{"formula": "Ba2CuFeO3S", "sg": "P4/nmm", "xc": "MACE-MPA-0 (machine-learned potential)", "volume [Å3/atom]": 16.9}
{"formula": "Nb2GaC MAX phase", "sg": "P63/mmc", "case": "+0.8% uniaxial strain along [11-20]", "xc": "r2SCAN", "volume [Å3/atom]": 14.5}
{"formula": "monoclinic LaY5Bi6", "sg": "C2/m", "xc": "PBEsol", "ΔH_f [eV atom⁻¹]": -0.97}
{"formula": "Fe5Si", "sg": "P-62m", "case": "+1% biaxial strain in the (0001) plane", "xc": "MACE-MPA-0 (machine-learned potential)", "total energy per atom referenced to zero strain [meV per atom]": 2.092, "mean biaxial stress (tension positive) [GPa]": 2.912}
{"formula": "hexagonal KPuCO5", "sg": "P6_3/mmc", "xc": "HISS", "theoretical band gap [eV]": 6.07}
{"formula": "cubic Ba2GdSbO6", "sg": "Fm-3m", "xc": "PBEsol", "volume [Å3/atom]": 15.1}
{"formula": "monoclinic SrO4", "sg": "C2/c", "xc": "LAK", "reflectance at 589 nm [%]": 88.19, "index of refraction at 589 nm": 0.040, "optical extinction coefficient at a wavelength of 589 nm": 0.516, "index of refraction at 193 nm": 1.583, "optical extinction coefficient at a wavelength of 193 nm": 0.272}
{"formula": "tetragonal IrNiP", "sg": "P4/nmm", "xc": "HSEsol", "mean density of states in a window of roughly ±0.2 eV centred on E_F [states/eV per atom]": 0.058}
{"formula": "tetragonal W2Ta3Ni", "sg": "P4/mmm", "case": "shear strain of +2.25% between the [001] and [100] directions", "xc": "HSE06", "mean density of states in a window of roughly ±0.2 eV centred on E_F [states/eV per atom]": 0.693, "total energy per atom referenced to zero strain [meV per atom]": 1.836, "τ [GPa]": 1.589}
{"formula": "monoclinic YAgSe2", "sg": "C2/m", "case": "-1.5% (100) biaxial strain", "xc": "SCAN+rVV10", "remark": "doubtful", "electron band mass [mₑ]": 0.73}
{"formula": "tetragonal Ba2FeNbO6", "sg": "P4/mmm", "case": "P4/mmm site ordering, fraction of unlike pairs = 67%", "xc": "HSE06", "theoretical band gap [eV]": 1.93}
{"formula": "cubic ErZrCo2", "sg": "Fm-3m", "case": "+3% (110) biaxial strain", "xc": "PBEsol", "largest atomic spin magnetic moment [μ_B]": 2.601, "mean biaxial stress (tension positive) [GPa]": 4.874}